According to HSE06+D3(BJ), ordered TiI₁.₅Br₁.₅ in No. 38 (remark: doubtful) has a calculated band gap of 1.1 eV. At the CHGNet 0.3.0 (machine-learned potential) level, scheelite GdNbO₄ ((001) biaxial strain, ε = -1.2%) shows a volume of 13 Å³/atom. At the r2SCAN level, Ga₆P₂AsSb₃ in No. 156 ((0001) biaxial strain, ε = +1%) shows a lattice constant a of 4.169 Å, a lattice constant c of 20.15 Å, a density of 5.040 g/cm³, a mean distance to the nearest neighbour of 2.479 Å, a shortest distance from Ga to its first shell of neighbours of 2.354 Å and a longest distance from Ga to its first shell of neighbours of 2.661 Å. According to HSE06, AgCu2Sn4 in C2/m (remark: without LO-TO splitting) has a highest zone-center phonon frequency of 162 cm-1. At the PET-OMAD-S (machine-learned potential) level, an atomically thin sheet of ordered In₀.₇₅Ga₀.₂₅Te (uniaxial strain of +1.5% parallel to the shortest primitive vector, no Poisson relaxation) shows an energy relative to the unstrained cell of 1.168 meV/atom and a uniaxial stress, positive in tension of 0.629 N/m. According to HSE06+D3(BJ), C₁₀H₅ClO₃ in No. 2 (under 4 GPa) (remark: doubtful) has a hole mass (harmonic mean over directions) of 5.586 m_e. According to rev-vdW-DF2, Ti2MoSe2Te4 in P3m1 has a volume of 25 Å³/atom. At the HSE06 level, LaPtPb₂Si in No. 107 shows a lowest optical phonon at the zone centre (negative if imaginary) of 48.78 cm⁻¹. According to rev-vdW-DF2, TeI4 in I41/amd (+1.5% uniaxial strain along [001]) has a mean electron effective mass of 1.06 m_e. According to HSE06, Cu₃Bi in No. 139 has a formation energy of 0.2 eV/atom. According to PET-OMAD-S (machine-learned potential), PbSi5CGe5 in P3m1 (remark: doubtful: it relaxed to a cell whose proportions differ from the given one's by over 8%; without LO-TO splitting) has a highest zone-center phonon frequency of 720 cm-1. According to r2SCAN, ScHfCoZn in P4mm has a formation energy of -0.4 eV/atom. At the G0W0+BSE level, K2CaBr4 in I4/mmm shows a binding energy of the lowest direct exciton of 0.874 eV, an energy of the lowest bright exciton of 5.814 eV and a refractive index at 589 nm with excitons of 1.708. At the PBEsol level, Na₃RuF₇ in No. 8 shows a formation energy of -2.3 eV/atom. At the PBEsol level, Pt₄Cu₃AgSb₈ in No. 164 (at the lattice parameters of Pt₄Cu₃AgBi₈) shows a calculated band gap of 0.0 eV. At the LDA level, Na2ZnSiS4 in Pc (on the lattice of Ag2ZnSiS4) (remark: doubtful) shows a hole mass (harmonic mean over directions) of 2.754 m_e.